DFT results

Within RPBE//rev-vdW-DF2, NH3(a) → NH2(a) + H(a) on the Ru(10-15) surface with a preadsorbed oxygen density of 8.9 atoms/nm² (surface cell area 1.35 nm²) (remark: the layer rearranges into a higher form than its reference, and a lower one may exist; the barrier may be too high, as the path starts above the reactants' lowest state; the search may have missed a lower arrangement of the layer) is found to have a reaction barrier measured from the adsorbed reactant of 1.53 eV and a reverse reaction barrier with respect to separately adsorbed products of 1.08 eV. Within r2SCAN+rVV10, polar orthorhombic (Pca21) Hf0.5Zr0.5O2 with Sc on 12.5% of the cation sites and compensating vacancies on 3.12% of the O sites ((001) film at -2% biaxial strain, one quasi-random Hf14Zr14Sc4O62 cell) (remark: the polar phase is strongly distorted) is found to have an effective number of nearest neighbors of O of 3.5 and an average bond length of O of 2.121 angstrom. An In atom (bonded to 4 O; 2.50 Å from the defect) at interstitial H (charge -1; as H on metal; nearest metals Zn at 1.6 Å, In at 2.5 Å, Zn at 2.7 Å, Zn at 3.0 Å and In at 3.1 Å) in low-density non-crystalline InGaZnO4 (mass density 4.75 g/cm³) was studied in r2SCAN (remark: such values missed their lab check, which had only other elements; a learned potential made the glass; usually not the lowest form at this charge; includes a lasting rearrangement of the glass), where its ¹¹⁵In quadrupolar coupling constant C_Q equals -354 MHz and its η (EFG) equals 0.16. Fe on the Hf site in monoclinic hafnium dioxide (space group P21/c) (net magnetization 5 μB (q = +1), 4 μB (q = 0)) was studied in DD-r2SCAN (remark: the spin is unsure; a lower electronic state was found; such values missed their lab check), where its vertical emission energy for radiative capture of an electron by the defect in charge state +1 equals 4.07 eV. niobium-doped 2H-MoS2 (P63/mmc) at a doping level of 7.7×10²⁰ atoms/cm³ (4.17% Mo-site substitution) (layered bulk, neutral dopants in a periodic supercell, undoped r2SCAN+rVV10 lattice parameters, without SOC) was studied in r2SCAN on r2SCAN+rVV10 geometries (remark: the same calculation in HSE06 missed its lab check), where its m_opt (pristine host, rigid-band model, equal hole density) equals 0.858 mₑ and its ħω_p (unscreened, undoped host in the RBA, equal hole density) equals 1.11 eV. The reaction triazole → C2H2N3* + H* (by N-H scission, opening one of the surface's Si-O bonds; triazole = 1,2,4-triazole) on a-SiO2 with a surface OH coverage of 4.1 per nm² (1.45 nm² supercell) was studied in rev-vdW-DF2//r2SCAN+rVV10 (remark: r2SCAN+rVV10 missed its lab check on barriers; one patch of a glass that a learned potential made; the slab has a lower form), where its activation energy from the adsorbed state equals 1.48 eV and its transition-state level, with the zero of energy at the separated reactants equals 0.30 eV. Within ωB97M-V//PBE0-D3(BJ), the gas-phase reaction BH2N(C(CH3)(NCH(CH3)2))(CH(CH3)2) → BH2N(C(CH3)(NCHCH3))(CH(CH3)2) + CH3 (remark: not checked against measurements) is found to have a ΔHr(T = 298 K) of 324.5 kJ mol⁻¹. Within r2SCAN, Al-doped Σ5 (310)[001] symmetric tilt grain boundary of bcc Mo (most stable site, solute coverage of 1 atom per 0.78 nm²) is found to have a closest Al-Mo separation at the solute atom of 2.58 angstrom, a net atomic charge of the Al solute (Bader) of 1.11 e and an Al solute Voronoi volume of 16.5 Å3. the gas-phase dissociative electron attachment e⁻ + SiMe3(iPr) → SiMe3 + iPr⁻ was studied in CCSD(T)//ωB97X-D3(BJ) (remark: not checked against measurements), where its thermochemical threshold Eth(0 K) equals 3.88 eV. the gas-phase dissociation EtPO3H2⁺ → CH3CH2PO2OH⁺ (rearranged) + H (parent molecule: ethylphosphonic acid) was studied in ωB97M-V//ωB97X-D3(BJ) (remark: not checked against measurements), where its ΔE of dissociation at 0 K equals 2.17 eV. The etch step *TiBr + HBr(g) → *TiBr-Br + H (on 1 O) (HBr splitting its H-Br bond; once the site has reacted with 1 HBr) on bare r-TiO2(110) (r = rutile) (1.15 nm² surface cell) was studied in HSE06-D3(BJ)//r2SCAN+rVV10 (remark: not checked against measurements; a barrierless path may exist; a higher saddle may lie on the way; a lower path may exist; other bonds change too; sensitive to the slab's thickness; the product isn't quite the equation's; the saddle covers only a later part of the step; the saddle covers only part of the step), where its backward reaction barrier equals 0.45 eV. Within RPBE, LuSi (lutetium monosilicide) (space group Cmcm) (remark: not checked against measurements) is found to have a ħ²ω_p² (Drude, E ∥ a) of 5.63 eV², a squared Drude plasma frequency (ħω_p)² along b of 8.95 eV² and a (ħω_p,c)² of 35.1 eV². Within r2SCAN, substitutional Te in diamond (carbon) (charge state +2) is found to have a tellurium–carbon distance for the 4 closest carbon neighbors of 1.87 angstrom and a spring constant along the Te–C axis for each of the 4 nearest C atoms of 33.2 eV/Å². gaseous AlH2(nPr) (name: dihydrido(propyl)aluminium) was studied in ωB97M-V//ωB97X-D3(BJ), where its C 2p AO contribution to the ionized MO (vertical ionization) equals 56 %, its H 1s AO contribution to the ionized MO (vertical ionization) equals 27 %, its Al 3p AO contribution to the ionized MO (vertical ionization) equals 13 % and its RMS radius of the vertically ionized orbital equals 1.8 angstrom. Within r2SCAN, polar orthorhombic (Pca21) HfO2 with Mg on 6.25% of the cation sites and Ta on 12.5% of the cation sites (stress-free, one quasi-random Hf26Ta4Mg2O64 cell) is found to have a mean static relative permittivity at constant strain of 23.0, an εa at fixed strain (static, long axis) of 20.1, a static relative permittivity εr along the b axis at constant strain of 25.1 and a static dielectric tensor component ε33 at fixed strain, with 3 along the polar axis c of 23.8. Within r2SCAN, an O atom (bonded to 1 In and 3 Zn; 3.50 Å from the defect) at an O vacancy (charge 0; the missing O was bonded to 1 In and 3 Zn; nearest metals Zn at 1.6 Å, Zn at 1.7 Å, In at 2.2 Å, Zn at 2.6 Å and Zn at 3.1 Å) in amorphous indium zinc oxide with an atomic In:Zn ratio of 1:5 (remark: not checked against measurements; a learned potential made the glass; with the core hole its sign may differ) is found to have an initial-state O 1s core-level shift (CLS) from the mean O binding energy in the defect-free film of 0.28 eV and a defect-induced initial-state shift in the O 1s binding energy of the same atom of -0.23 eV. Within PBEsol on rescaled r2SCAN geometries, an unsupported 1.1-nm-thick nanosheet with (100) faces, made of CoSi (cobalt monosilicide) (space group P213) (thickness 20 atomic layers, two mixed Co/Si surfaces, each cut 0.87 Å above the underlying Co/Si layer) (remark: not checked against measurements) is found to have an energy ΔE above the bulk crystalline phase (T = 0 K) of 0.275 eV/atom and an excess energy per unit nominal surface area at 0 K of 2.29 J/m^2. Within RPBE on r2SCAN geometries, Al substituted at the Ta position in non-crystalline TaN (arithmetic mean over sites) (remark: not checked against measurements; a learned potential made the glass) is found to have an E_f of the substitutional defect relative to bulk Al and bulk Ta of 0.55 eV. Interstitial B in cubic boron nitride (charge state +2, total spin 1/2, approximate point group C3v) was studied in r2SCAN on HSE06 geometries (remark: this charge is never the stable one), where its total boron spin population equals 0.75 electrons and its total nitrogen spin population equals 0.25 electrons. Within r2SCAN on r2SCAN+rVV10 geometries, a surface Al atom (bonded to 4 O, and to C of the adsorbate; 1.5 Å below the adsorbate-free surface's top heavy atom) beside intact adsorbed CH2 on amorphous Al2O3 surface at a coverage of 7.2 OH per nm² (0.90 nm⁻² coverage) (remark: one small patch, and a learned potential made the glass; the surface is metastable, as it has a lower form; at best metastable, as a reacted form is lower; a bond of the surface opens) is found to have a Bader atomic charge q(Al) in the electronic ground state of 2.44 e and a final-state Bader charge of Al, including the core-hole charge of 2.74 e. the aqueous substitution reaction between H3PO4 and Si(OH)3(N(SiH3)2) yielding Si(OH)3(OP(O)(OH)2) and SiH3(NHSiH3) (1 mol dm⁻³ in pure water, undissociated forms, no explicit solvent) was studied in r2SCAN-D4/SMD//B3LYP-D4 (remark: checked against only a few measurements), where its Gibbs free energy of reaction at 25 °C equals -34.7 kJ mol⁻¹. The reaction O(surface) + 2 HF(g) → 2 F(surface) + H2O(g) on rearranged, fluorinated (-111) surface of monoclinic ZrO2 with fluorine on it, after exchange of 2.3 oxygen atoms per square nanometer for 2 F each (1.33 nm² surface cell) was studied in HSE06//r2SCAN+rVV10 (remark: not checked against measurements; a rebuilt layer, which a real surface needn't reach), where its coverage-averaged reaction energy, 0 → this coverage equals -1.25 eV and its average reaction energy from 1.5 per nm² to this coverage equals -1.21 eV. Within CCSD(T)//ωB97X-D3(BJ), the dissociative attachment of a free electron to CrF4 (gas phase, products CrF3⁻ and F) (remark: not checked against measurements; some of this molecule's thresholds have a large triples correction) is found to have a thermochemical threshold Eth(0 K) of 1.38 eV. Within ωB97X-D3(BJ), the gas-phase ligand-exchange reaction MoCl4 + SiH(CH3)3 → MoHCl3 + SiCl(CH3)3 is found to have an entropy change of the reaction at 298 K and 1 bar of 11.7 J/(mol K) and a reaction zero-point energy change ΔE_ZPE of -2.4 kJ mol⁻¹. Within r2SCAN+rVV10, free-standing wz-ZnO(10-10) (bulk space group P6_3mc, thickness of 6 cation layers) (2×1 supercell, 1 NH3 adsorbed on each surface per 34 Å² cell) (remark: not checked against measurements; sensitive to the arrangement of H) is found to have a mean cation q_Bader (cation layer 1 from the higher-E_vac face) of 1.24 e, a mean cation q_Bader (cation layer 2 from the higher-E_vac face) of 1.26 e, a mean cation q_Bader (cation layer 3 from the higher-E_vac face) of 1.27 e, a mean cation q_Bader (cation layer 4 from the higher-E_vac face) of 1.27 e, a mean cation q_Bader (cation layer 5 from the higher-E_vac face) of 1.26 e and a mean cation q_Bader (cation layer 6 from the higher-E_vac face) of 1.24 e. the third transition state in the aqueous cleavage of the Si-O bond of SiF3-OGe(OH)3 (a cluster model of SiGe's oxide) by F⁻ (3 further explicit waters, etchant at 1 mol/L, associative path; at this point: 3 H transfers) was studied in B3LYP-D4/C-PCM, where its r(Si–O_leaving) equals 1.799 angstrom and its imaginary frequency (absolute value) equals 589 cm⁻¹. Within rev-vdW-DF2, Zn in place of one W atom in the top plane of the W(110) surface (remark: this method missed its lab check on pure metals) is found to have a substitutional formation energy E_form (Zn supplied by solid zinc, W removed to solid tungsten) of -0.23 eV and a segregation energy relative to the equivalent site 4.4 Å below the surface (negative if this site is favored) of -1.36 eV. One triplet O2 molecule in a-SiO2 with OH:Si = 1:6 (Si36O75H6 cell) (in the ring of 11 Si and 11 O atoms forming one cell's bottleneck, centred 1.69 Å from the nearest atom of the undisturbed network, closest approach 2.45 Å (O to O)) was studied in r2SCAN on r2SCAN+rVV10 geometries (remark: not checked against measurements; the glass is a bond-switching model; the search can miss sites where the gas takes an electron or reacts), where its permeation barrier (highest point on the lowest-barrier path through the glass, relative to the free gas) equals 1.03 eV and its diffusion activation energy ED (maximum along the most favourable pathway through the glass, measured from the most stable site) equals 1.12 eV. Within harmonic transition-state theory on RPBE//rev-vdW-DF2, the reaction HCO* → CH* + O* on Si-terminated hexagonal MoSi2(10-11) is found to have a base-10 logarithm of the forward reaction rate constant in s⁻¹ at 200 °C of 8.2, a base-10 logarithm of the forward reaction rate constant in s⁻¹ at 300 °C of 9.1, a base-10 logarithm of the forward reaction rate constant in s⁻¹ at 400 °C of 9.7 and a log10 of the reverse rate constant in s⁻¹ at 300 °C, per site at unit coverages of -1.3. LaAlO3 in its perovskite form ((001) film at +2% biaxial strain, space group Imma, pseudocubic axes a ≤ b, single domain at 0 K and fixed strain) was studied in LDA (remark: not checked against measurements), where its mean static relative permittivity equals 28.1, its static dielectric constant perpendicular to the film equals 23.5, its static k-value in the a direction equals 30.4, its total (electronic + ionic) dielectric constant along b equals 30.4 and its static dielectric tensor component εcc equals 23.5. Within a collision-limit estimate on ωB97M(2)//PBE0-D3(BJ), the gas-phase reaction CoCp(CO)2 → CoCp(CO) + CO (remark: not checked against measurements; far from the other functionals) is found to have a log10(k∞,max/s⁻¹) at 200 °C of -14.5, a log10(k∞,max/s⁻¹) at 300 °C of -8.7 and a log10(k∞,max/s⁻¹) at 400 °C of -4.7. The recoil ejection of H from the surface of Si0.5Ge0.5(100), with OH on each dimer's Si and H on its Ge, on alternate sides of the row (T = 0 K, cell area A = 1.22 nm², E_recoil = 5.239 eV, outward and ⊥ surface, outermost H bound to 1 surface O, single trajectory) was studied in r2SCAN molecular dynamics, where its rise in potential energy 1.81 fs into the simulation equals 1.77 eV, its rise in potential energy 4.31 fs into the simulation equals 3.68 eV, its rise in potential energy 9.4 fs into the simulation equals 4.39 eV and its rise in potential energy 17.12 fs into the simulation equals 4.16 eV.